Computed values

1. AlIn3PAsSb2 (space group Cm): HSE06 (remark: doubtful: it includes the strain energy of another functional's geometry) energy of mixing from In4PAsSb2 and Al4PAsSb2 in the I-42m structure 1.716 meV/atom